DFT results

C15 TaCo2 (Fd-3m), Ti substituting for Co, 6.25% Ti by DFT-LDA → density of states within about 0.4 eV of the Fermi level 1.439 states/eV per atom, spin polarisation near the Fermi level -5.44 %, net spin moment of the cell 2.621 μB, largest spin moment on one atom 0.286 μB
CrIrCo<sub>2</sub>(001) (Cmcm), 8.0 Å film by PBEsol+DMFT → largest lasting moment of a d shell in the paramagnet 1.429 μB, largest instantaneous moment of a d shell 2.589 μB, mass enhancement of the quasiparticles 1.816
KNaEuNbO5 (P4/nmm), Sn substituting for Nb, 1 in 4 by DFT (PBEsol) → net spin moment of the cell 23 μB, largest spin moment on one atom 6.009 μB
GaAl<sub>5</sub>(11-20) (P-6m2), 8.5 Å film by PET-OMAD-S (machine-learned potential) → surface energy 0.97 J/m²